Simulation summary

HSE06 hybrid DFT predicts that La2InFeO6 (space group R-3) (on the lattice of La2GaFeO6) has a net spin moment of 0.50 Bohr magnetons per atom.

MN15-L gives NaAgGa2Te4 (space group I-4) a calculated lowest direct bandgap of 1.354 eV.

HSE06 hybrid DFT gives Cd1 K2 S3 Se1 Sn1 (space group #8) a lowest zone-center optical phonon frequency (negative if imaginary) of 55.73 cm⁻¹.

DFT (PBEsol) gives Be2 P4 Si1 Sn1 (space group #82) (remark: doubtful) a total (electronic + ionic) dielectric constant of 12.2.

r2SCAN meta-GGA predicts that the strontium ruthenium phosphide SrRu2P2 (space group #139) has a resistivity ρ at 300 K of 23.0 μΩ-cm.

r2SCAN meta-GGA predicts that As3 Ga7 P2 Sb2 (space group #160) has a mass density of 5.098 g/cm³, a mean distance to the closest neighbouring atom of 2.442 Å, a cell parameter a of 4.059 Å, a length of lattice vector c of 69.73 Å and a mean Ga-site bond distance (CN = 4) of 2.489 Å.

MACE-MPA-0 (machine-learned potential) predicts that the beryllium osmium germanide BeOsGe (space group #107) has a formation energy per atom of -0.20 eV atom⁻¹.

WC predicts that Ti3N2 (space group R-3c) has a calculated energy gap of 0.00 eV.

DFT (PBEsol) predicts that the sodium aluminum silicide NaAlSi (space group #129) has a formation energy per atom of -0.09 eV atom⁻¹.

HSE12s gives SnPb5Si2 (space group I-4) a D(E) averaged from about 0.4 eV below to about 0.4 eV above E_F of 0.120 states/eV per atom.

HSE06 hybrid DFT predicts that intermetallic IrPt (space group #221) has a calculated energy gap of 0.00 eV.

vdW-DF-C09 predicts that intermetallic BaAu2Ga2 (space group #139) has a calculated energy gap of 0.00 eV.